First-principles data

DFT (r2SCAN) gives TiVB2 in Amm2 an area-averaged γ of the equilibrium crystal shape (ECS) of 3.32 J m⁻², a proportion of the equilibrium particle surface occupied by the dominant facet type of 44 %, a degree of flatness of the equilibrium particle shape of 1.06, a Wulff shape elongation of 1.04, an equilibrium crystal shape (ECS) sphericity Ψ of 0.94 and an E_f of a 5 nm nanoparticle of -0.636 eV per atom.